Simulation summary

r²SCAN run on B1 NaCl finished: directional harmonic mean hole mass ⟨1/mh*⟩⁻¹ = 1.313 m₀